Computed values

crystal	symmetry	case	method	remark	result
TlV3O6	P21/m	-	r2SCAN meta-GGA	the magnetic order is undecided	net magnetization 0.40 μB per atom
Ir2 O9 Sr4 Zr1	P321	-	HSE06 hybrid DFT	-	calculated E_gap 3.59 eV
C8 Hf2 O8 Y1 Zr10	C2/m	-	r2SCAN meta-GGA	-	volume per atom 13.9 Å³ per atom
F1 Rb3 Te1	Pm-3m	-	r2SCAN+rVV10	-	volume per atom 32.7 Å³ per atom
Li2 S2 Sr1	Pnma	-	r2SCAN meta-GGA	-	net magnetization 0.00 μB per atom
C12 Ge5 Mo10 Ta5 Zn1	P31m	(0001) face, slab: large	r2SCAN meta-GGA	-	ΔE_F* (r2SCAN) -0.74 eV
Fe2 Si2 Sm1	I4/mmm	-	r2SCAN meta-GGA	4f moments left out	net magnetization 1.01 μB per atom
La2Ta2C3	C2/m	(001) surface	r2SCAN meta-GGA	-	surface energy 0.78 J/m2
Cs1 Dy1 S2	P63/mmc	-	the study of doping limits (r2SCAN+rVV10, against HSE06's band edges)	-	p-type Fermi-level pinning energy above the valence-band maximum -0.25 eV; n-type Fermi-level pinning position below the conduction band edge -0.97 eV; higher of the two doping limits, each measured into the gap from its band edge -0.25 eV
Al1 Ni1 Pt2	I4/mmm	-	r2SCAN+rVV10	-	largest atom-resolved magnetic moment 0.80 μB; saturation magnetisation μ_0M_s 0.00 T; absolute DOS spin polarization at E_F 0.00 %; ferromagnetic stabilization energy relative to the lowest competing magnetic order -13 meV per magnetic atom
Ca1 Sr1 Te2	R-3m	-	r2SCAN+rVV10	-	G 25 GPa; E 62 GPa
double perovskite Ba2NiMoO6	Fm-3m	(111) face	r2SCAN+U	-	surface energy 1.04 J/m2